Calculated properties

| crystal | space group | functional | result |
|---|---|---|---|
| ZnAlSbTe | R3m | Boltzmann equation in r2SCAN+rVV10 | ratio of coherence conductivity κc to total lattice thermal conductivity κL at 300 K (BTE with the r2SCAN functional) 0.32 %; ratio of κL in the most conductive direction to that in the least conductive at 300 K (Boltzmann transport, r²SCAN) 1.11; worst-direction phonon thermal conductivity kph at 300 K (Boltzmann transport, r2SCAN) 15.23 W m-1 K-1; average relative linewidth ⟨Γ/ω⟩ at 300 K from the r2SCAN phonon Boltzmann equation 0.66 %; directionally averaged lattice thermal conductivity κL at 300 K from the r2SCAN phonon BTE 16.34 W m-1 K-1 |
| CaSiTeO6 | P312 | Boltzmann equation in r2SCAN | ratio of coherence conductivity κc to total lattice thermal conductivity κL at 300 K (BTE with the r2SCAN functional) 1.30 %; ratio of κL in the most conductive direction to that in the least conductive at 300 K (Boltzmann transport, r²SCAN) 2.82; worst-direction phonon thermal conductivity kph at 300 K (Boltzmann transport, r2SCAN) 6.17 W m-1 K-1; average relative linewidth ⟨Γ/ω⟩ at 300 K from the r2SCAN phonon Boltzmann equation 0.86 %; directionally averaged lattice contribution to the thermal conductivity at 300 K (DFT, r2SCAN) 13.6 W m-1 K-1 |
| CaTeO4 | Pbcn | Boltzmann equation in r2SCAN | ratio of coherence conductivity κc to total lattice thermal conductivity κL at 300 K (BTE with the r2SCAN functional) 5.23 %; ratio of κL in the most conductive direction to that in the least conductive at 300 K (Boltzmann transport, r²SCAN) 1.82; worst-direction phonon thermal conductivity kph at 300 K (Boltzmann transport, r2SCAN) 4.24 W m-1 K-1; average relative linewidth ⟨Γ/ω⟩ at 300 K from the r2SCAN phonon Boltzmann equation 1.53 %; directionally averaged lattice contribution to the thermal conductivity at 300 K (DFT, r2SCAN) 5.65 W m-1 K-1 |
| RuSi2 | Cmce | Boltzmann equation in r2SCAN | ratio of coherence conductivity κc to total lattice thermal conductivity κL at 300 K (BTE with the r2SCAN functional) 2.38 %; ratio of κL in the most conductive direction to that in the least conductive at 300 K (Boltzmann transport, r²SCAN) 1.14; worst-direction phonon thermal conductivity kph at 300 K (Boltzmann transport, r2SCAN) 18.79 W m-1 K-1; average relative linewidth ⟨Γ/ω⟩ at 300 K from the r2SCAN phonon Boltzmann equation 0.38 %; directionally averaged lattice contribution to the thermal conductivity at 300 K (DFT, r2SCAN) 19.93 W m-1 K-1 |
| Cu2TiSe3 | C2/m | Boltzmann equation in r2SCAN | ratio of coherence conductivity κc to total lattice thermal conductivity κL at 300 K (BTE with the r2SCAN functional) 7.17 %; ratio of κL in the most conductive direction to that in the least conductive at 300 K (Boltzmann transport, r²SCAN) 1.94; worst-direction phonon thermal conductivity kph at 300 K (Boltzmann transport, r2SCAN) 1.48 W m-1 K-1; average relative linewidth ⟨Γ/ω⟩ at 300 K from the r2SCAN phonon Boltzmann equation 3.62 %; directionally averaged lattice contribution to the thermal conductivity at 300 K (DFT, r2SCAN) 2.27 W m-1 K-1 |
| Ac2MnO5 | Pnma | Boltzmann equation in r2SCAN | ratio of coherence conductivity κc to total lattice thermal conductivity κL at 300 K (BTE with the r2SCAN functional) 24.53 %; mean relative phonon linewidth at 300 K (r2SCAN) 3.4 % |
| Na2PdSe2 | Cmc21 | Boltzmann equation in r2SCAN+rVV10 | ratio of coherence conductivity κc to total lattice thermal conductivity κL at 300 K (BTE with the r2SCAN functional) 9.00 %; ratio of κL in the most conductive direction to that in the least conductive at 300 K (Boltzmann transport, r²SCAN) 4.92; worst-direction phonon thermal conductivity kph at 300 K (Boltzmann transport, r2SCAN) 0.77 W m-1 K-1; average relative linewidth ⟨Γ/ω⟩ at 300 K from the r2SCAN phonon Boltzmann equation 3.40 %; average κ_lat (r2SCAN+vdW, 300 K) 1.84 W m-1 K-1 |
| L21 Fe2TiSi | - | Boltzmann equation in r2SCAN | ratio of coherence conductivity κc to total lattice thermal conductivity κL at 300 K (BTE with the r2SCAN functional) 0.28 %; ratio of κL in the most conductive direction to that in the least conductive at 300 K (Boltzmann transport, r²SCAN) 1.00; worst-direction phonon thermal conductivity kph at 300 K (Boltzmann transport, r2SCAN) 78.58 W m-1 K-1; average relative linewidth ⟨Γ/ω⟩ at 300 K from the r2SCAN phonon Boltzmann equation 0.14 %; directionally averaged lattice contribution to the thermal conductivity at 300 K (DFT, r2SCAN) 78.6 W m-1 K-1 |
| chalcopyrite CdSiAs2 | - | Boltzmann equation in r2SCAN+rVV10 | ratio of coherence conductivity κc to total lattice thermal conductivity κL at 300 K (BTE with the r2SCAN functional) 1.55 %; ratio of κL in the most conductive direction to that in the least conductive at 300 K (Boltzmann transport, r²SCAN) 1.12; worst-direction phonon thermal conductivity kph at 300 K (Boltzmann transport, r2SCAN) 6.83 W m-1 K-1; average relative linewidth ⟨Γ/ω⟩ at 300 K from the r2SCAN phonon Boltzmann equation 1.01 %; directionally averaged lattice thermal conductivity κL at 300 K from the r2SCAN phonon BTE 7.40 W m-1 K-1 |
| ilmenite ZnSnO3 | - | Boltzmann equation in r2SCAN | ratio of coherence conductivity κc to total lattice thermal conductivity κL at 300 K (BTE with the r2SCAN functional) 5.00 %; ratio of κL in the most conductive direction to that in the least conductive at 300 K (Boltzmann transport, r²SCAN) 1.29; worst-direction phonon thermal conductivity kph at 300 K (Boltzmann transport, r2SCAN) 5.88 W m-1 K-1; average relative linewidth ⟨Γ/ω⟩ at 300 K from the r2SCAN phonon Boltzmann equation 2.30 %; directionally averaged lattice contribution to the thermal conductivity at 300 K (DFT, r2SCAN) 7 W m-1 K-1 |
| MgBe2Se3 | Cc | Boltzmann equation in r2SCAN+rVV10 | ratio of coherence conductivity κc to total lattice thermal conductivity κL at 300 K (BTE with the r2SCAN functional) 0.92 %; ratio of κL in the most conductive direction to that in the least conductive at 300 K (Boltzmann transport, r²SCAN) 1.07; worst-direction phonon thermal conductivity kph at 300 K (Boltzmann transport, r2SCAN) 18.92 W m-1 K-1; average relative linewidth ⟨Γ/ω⟩ at 300 K from the r2SCAN phonon Boltzmann equation 0.55 %; directionally averaged lattice thermal conductivity κL at 300 K from the r2SCAN phonon BTE 19.58 W m-1 K-1 |
| HgZnSeS | R3m | Boltzmann equation in r2SCAN | ratio of coherence conductivity κc to total lattice thermal conductivity κL at 300 K (BTE with the r2SCAN functional) 4.03 %; ratio of κL in the most conductive direction to that in the least conductive at 300 K (Boltzmann transport, r²SCAN) 1.90; worst-direction phonon thermal conductivity kph at 300 K (Boltzmann transport, r2SCAN) 1.23 W m-1 K-1; average relative linewidth ⟨Γ/ω⟩ at 300 K from the r2SCAN phonon Boltzmann equation 4.82 %; directionally averaged lattice contribution to the thermal conductivity at 300 K (DFT, r2SCAN) 1.97 W m-1 K-1 |